rhombohedral SnNaSb in #160
functional: HSE12s
computed smallest direct gap: 0.584 eV